Calculated properties

hexagonal AlB$_{3}$N$_{3}$P (P-6m2) | rev-vdW-DF2 (remark: doubtful: the gap is so narrow that the bands may be inverted) | mean electron mass 0.42 electron masses